DFT (r2SCAN) run on AgAlSTe [I2_12_12_1, #24] finished: lattice constant a = 5.896 Å, lattice constant b = 6.283 Å, lattice constant c = 11.06 Å
DFT (r2SCAN) run on NbMo2SiC4 [P3m1, #156], Ge substituting for C (next to 3 Nb and 1 Si), site fraction 1/16 finished: lattice constant a = 3.236 Å, lattice constant c = 11.35 Å, mean distance from the doped site to its 4 nearest neighbours = 2.445 Å, change in volume per atom = 2.551 %
DFT (r2SCAN) run on Hf3AlN [Cmcm, #63], Mg substituting for Hf (15-fold site), site fraction 1/18 finished: lattice constant a = 3.307 Å, lattice constant b = 11.37 Å, lattice constant c = 8.834 Å, mean distance from the doped site to its 2 nearest neighbours = 2.296 Å, change in volume per atom = -0.038 %
r2SCAN+D3(BJ) run on TaSn3Se8 [P-3m1] finished: lattice constant a = 3.745 Å, lattice constant c = 24.92 Å
hybrid DFT (HSE06) run on YAgS2 [P3m1, #156] finished: lattice constant a = 4.032 Å, lattice constant c = 6.675 Å, density = 4.610 g/cm³, mean distance to the nearest neighbour = 2.578 Å, shortest distance between two atoms = 2.478 Å
DFT (r2SCAN) run on nine-layer rhombohedral barium ruthenate, Y substituting for Ru (site 1 of 2), site fraction 1/6 finished: lattice constant a = 5.777 Å, lattice constant c = 22.39 Å, mean distance from the doped site to its 6 nearest neighbours = 2.235 Å, change in volume per atom = 4.791 %
DFT (r2SCAN) run on Zr8Ni3Au [C222, #21] finished: lattice constant a = 5.255 Å, lattice constant b = 9.376 Å, lattice constant c = 9.275 Å
DFT (r2SCAN) run on AuBiOS [Cmme], N substituting for O, 12.5% N finished: lattice constant a = 5.709 Å, lattice constant b = 5.623 Å, lattice constant c = 9.280 Å, mean distance from the doped site to its 4 nearest neighbours = 2.279 Å, change in volume per atom = 0.979 %
DFT (r2SCAN) run on Ti2MnF9 [P-3m1], O substituting for F (next to 1 Mn and 1 Ti), 1 in 27 finished: lattice constant a = 5.547 Å, lattice constant c = 6.865 Å, mean distance from the doped site to its 2 nearest neighbours = 1.825 Å, change in volume per atom = -0.650 %
r2SCAN+D3(BJ) run on 6R-tantalum diselenide [R3m, #160], Sb substituting for Se (site 2 of 4), site fraction 1/16 finished: lattice constant a = 3.467 Å, lattice constant c = 38.08 Å, mean distance from the doped site to its 3 nearest neighbours = 2.795 Å, change in volume per atom = 0.619 %
DFT (r2SCAN) run on Zr2Cu2Ga3 [P21/m] finished: lattice constant a = 4.037 Å, lattice constant b = 6.497 Å, lattice constant c = 8.939 Å
DFT (r2SCAN) run on Zr9Mo4O3 [P63/mmc], S substituting for O, 1 in 6 finished: lattice constant a = 8.735 Å, lattice constant c = 8.571 Å, mean distance from the doped site to its 6 nearest neighbours = 2.459 Å, change in volume per atom = 2.750 %